Computed values

## GaAl3As3Sb in Amm2
hybrid DFT (HSE06) results
length of lattice vector a: 4.109 Å
unit-cell parameter b: 8.218 Å
cell length c: 11.61 Å
crystal density: 4.212 g/cm3
mean nearest-neighbour distance: 2.488 Å
mean bond length at the As site for 4-fold coordination: 2.489 Å